{"compound": "NbRh₃ (110) [Pm3̄m] on a TiS₃ (101̄) [P2₁/m] substrate", "method": "r2SCAN+rVV10 with HSE06 band edges", "remark": "this method failed a lab check: a barrier's change between two metals on one substrate", "Ec − EF at the interface [eV]": 0.25, "EF − Ev at the interface [eV]": 0.84}
{"compound": "Bi (0001) [R3̄m] on a CaTiO₃ (010) [Pnma] substrate", "method": "r2SCAN+rVV10 with HSE06 band edges", "remark": "this method failed a lab check: a barrier's change between two metals on one substrate", "Ec − EF at the interface [eV]": 0.68, "EF − Ev at the interface [eV]": 3.25}
{"compound": "4H-SiC (0001̄)/MgY interface", "method": "r2SCAN with HSE06 band edges", "remark": "this method failed its lab check", "Ec − EF at the interface [eV]": 1.79, "EF − Ev at the interface [eV]": 1.35}
{"compound": "6H-SiC (0001̄)/Hf₂Ga₃ interface", "method": "r2SCAN with HSE06 band edges", "remark": "this method failed its lab check", "Ec − EF at the interface [eV]": 0.49, "EF − Ev at the interface [eV]": 2.42}
{"compound": "GaP (001)/Hf₃Si₂ interface", "method": "r2SCAN with HSE06 band edges", "remark": "this method failed a lab check: a barrier's change between two contacts on one III–V crystal; this method failed a lab check: a barrier's change between two nitrides or other such compounds on Si or Ge", "Ec − EF at the interface [eV]": 1.19, "EF − Ev at the interface [eV]": 1.04}
{"compound": "amorphous Ga0.6Hf0.4O1.7 on AlGaAs2", "method": "r2SCAN with hybrid band edges", "remark": "a learned potential made the glass; this method failed its lab check", "conduction band discontinuity ΔEc (positive if higher in Ga₀.₆Hf₀.₄O₁.₇) [eV]": 0.30, "valence band discontinuity ΔEv (positive if higher in AlGaAs₂) [eV]": 3.294}
{"compound": "ScSb (100) [Fm3̄m] on a SiC₂N₄ (100) [Pn3̄m] substrate", "method": "r2SCAN+rVV10 with HSE06 band edges", "remark": "this method failed a lab check: a barrier's change between two metals on one substrate", "Ec − EF at the interface [eV]": 3.70, "EF − Ev at the interface [eV]": 1.87}
{"compound": "Ir(001) on GaN(11−20) (wurtzite structure)", "method": "r2SCAN+rVV10 with HSE06 band edges", "Ec − EF at the interface [eV]": 1.41, "observed": "Ir on GaN: Schottky barrier for electrons 1.13 eV"}
{"compound": "interfacial H interstitial in C54-TiSi₂(111) on Si(001)", "system": "1.12 x 10^14 cm^-2", "method": "HSE", "remark": "an idealized interface; the same calculation in r2SCAN failed its lab check", "electron injection barrier at the contact [eV]": 0.49, "SBH for holes [eV]": 0.66}
{"compound": "TiSi2 on Si(111)", "method": "r2SCAN with HSE06 band edges", "remark": "this method failed its lab check", "Ec − EF at the interface [eV]": 0.46, "EF − Ev at the interface [eV]": 0.66, "observed": "TiSi2 on Si: Schottky barrier for electrons 0.6 eV (n-type, highest reported value), Schottky barrier for holes 0.52 eV (single crystal, p-type, I-V)"}
{"compound": "substitutional Zr on the Ni site at the NiSi(010)/Si(001) interface", "system": "1.69 x 10^14 cm^-2", "method": "HSE", "remark": "another sort of site lies lower; a nearly equal site gives another shift; this method puts another site lower; a lone dopant may differ; an idealized interface; the same calculation in r2SCAN failed its lab check", "electron injection barrier at the contact [eV]": 0.80, "SBH for holes [eV]": 0.35}
{"compound": "InP (001)/V₂C interface", "method": "r2SCAN with HSE06 band edges", "remark": "this method failed its lab check", "Ec − EF at the interface [eV]": 0.34, "EF − Ev at the interface [eV]": 1.00}
{"compound": "Ag on InGaP2(001)", "method": "r2SCAN with HSE06 band edges", "remark": "this method failed a lab check: a barrier's change between two contacts on one III–V crystal; this method failed a lab check: a barrier's change between two nitrides or other such compounds on Si or Ge", "Ec − EF at the interface [eV]": 1.00, "EF − Ev at the interface [eV]": 0.74}
{"compound": "Pm-3m HoMg(110) on Ia-3 Y2O3(110)", "method": "r2SCAN+rVV10 with HSE06 band edges", "remark": "this method failed a lab check: a barrier's change between two metals on one substrate; 4f levels left out", "Ec − EF at the interface [eV]": 0.88, "EF − Ev at the interface [eV]": 4.80}
{"compound": "Cr (110)/Li₂O (111) (antifluorite structure) interface", "method": "r2SCAN+rVV10 with HSE06 band edges", "Ec − EF at the interface [eV]": 5.08}
{"compound": "Im-3m Cs(100) on I-42m Cu2CdSiTe4(001)", "method": "r2SCAN+rVV10 with HSE06 band edges", "remark": "this method failed a lab check: a barrier's change between two metals on one substrate", "Ec − EF at the interface [eV]": 1.00, "EF − Ev at the interface [eV]": 0.14}
{"compound": "C in place of As at the interface of Pd(001) on GaAs(001)", "system": "1.56×10¹⁴ per cm²", "method": "r²SCAN", "remark": "an idealized interface; this method failed its lab check on Si and Ge", "electron injection barrier at the contact [eV]": 0.71, "SBH for holes [eV]": 0.25}
{"compound": "monolayer α-In2Se3 (octahedral In down) on NbC(100)", "method": "r2SCAN+rVV10 with HSE06 band edges", "remark": "the sheet didn't stay whole; this method failed a lab check: a barrier's change between two contacts, against spectra", "Ec − EF at the interface [eV]": -0.505, "EF − Ev at the interface [eV]": 2.043}
{"compound": "1L-WSi₂N₄/Zr (101̄0) interface", "method": "r2SCAN+rVV10 with HSE06 band edges", "remark": "the sheet didn't stay whole; this method failed a lab check: a barrier's change between two contacts, against spectra", "Ec − EF at the interface [eV]": 0.369, "EF − Ev at the interface [eV]": 2.325}
{"compound": "4H-SiC channel with an a-P₀.₆Zr₀.₄O₂.₃ dielectric", "method": "r2SCAN with hybrid band edges", "remark": "a learned potential made the glass; this method failed a lab check: barrier for electrons", "conduction band discontinuity ΔEc (positive if higher in P₀.₆Zr₀.₄O₂.₃) [eV]": 2.052}
{"compound": "TaNi₂ (112) [I4/mmm] on a LaBO₃ (101) [Pnma] substrate", "method": "r2SCAN+rVV10 with HSE06 band edges", "remark": "this method failed a lab check: a barrier's change between two metals on one substrate", "Ec − EF at the interface [eV]": 2.33, "EF − Ev at the interface [eV]": 4.41}
{"compound": "V₃B₄ (001) [Immm] on a Hf₂N₂S (0001) [P3̄m1] substrate", "method": "r2SCAN+rVV10 with HSE06 band edges", "remark": "this method failed a lab check: a barrier's change between two metals on one substrate", "Ec − EF at the interface [eV]": 0.18, "EF − Ev at the interface [eV]": 1.57}
{"compound": "TiTc (100) [Pm3̄m] on a GeO₂ (100) [P4₂/mnm] substrate", "method": "r2SCAN+rVV10 with HSE06 band edges", "remark": "this method failed a lab check: a barrier's change between two metals on one substrate", "Ec − EF at the interface [eV]": -0.01, "EF − Ev at the interface [eV]": 3.76}
{"compound": "AlGaN₂ (0001̄)/TiRu interface", "method": "r2SCAN with HSE06 band edges", "remark": "this method failed its lab check", "Ec − EF at the interface [eV]": 1.66, "EF − Ev at the interface [eV]": 2.52}
{"compound": "Bi (0001)/PbWO₄ (001) (scheelite structure) interface", "method": "r2SCAN+rVV10 with HSE06 band edges", "Ec − EF at the interface [eV]": 0.95}
{"compound": "InGaP₂ (001)/La₄Rh₃ interface", "method": "r2SCAN with HSE06 band edges", "remark": "this method failed its lab check", "Ec − EF at the interface [eV]": 0.45, "EF − Ev at the interface [eV]": 1.29}
{"compound": "TiAl₃ (112) [I4/mmm] on an Al₂O₃ (100) [C2/m] substrate", "method": "r2SCAN+rVV10 with HSE06 band edges", "remark": "this method failed a lab check: a barrier's change between two metals on one substrate", "Ec − EF at the interface [eV]": 2.37, "EF − Ev at the interface [eV]": 4.27}
{"compound": "WN (0001) [P6̄m2] on a Ba₃As₂O₈ (0001) [R3̄m] substrate", "method": "r2SCAN+rVV10 with HSE06 band edges", "remark": "this method failed a lab check: a barrier's change between two metals on one substrate", "Ec − EF at the interface [eV]": 0.25, "EF − Ev at the interface [eV]": 6.02}
{"compound": "Zn on AlGaAs2(110)", "method": "r2SCAN with HSE06 band edges", "remark": "this method failed a lab check: a barrier's change between two contacts on one III–V crystal; this method failed a lab check: a barrier's change between two nitrides or other such compounds on Si or Ge", "Ec − EF at the interface [eV]": 1.05, "EF − Ev at the interface [eV]": 0.69}
{"compound": "1L-WSe₂ channel with an a-HfO₂ dielectric", "method": "r2SCAN with hybrid band edges", "remark": "a learned potential made the glass; this method failed its lab check", "conduction band discontinuity ΔEc (positive if higher in HfO₂) [eV]": 1.555, "valence band discontinuity ΔEv (positive if higher in WSe₂) [eV]": 2.914}
{"compound": "InAlAs₂ (110)/ZrVSi interface", "method": "r2SCAN with HSE06 band edges", "remark": "this method failed its lab check", "Ec − EF at the interface [eV]": 0.54, "EF − Ev at the interface [eV]": 0.82}
{"compound": "Si (001)/La₅Si₃ interface, with interfacial Li", "method": "r2SCAN with HSE06 band edges", "remark": "this method failed its lab check", "Ec − EF at the interface [eV]": 0.18, "EF − Ev at the interface [eV]": 0.94}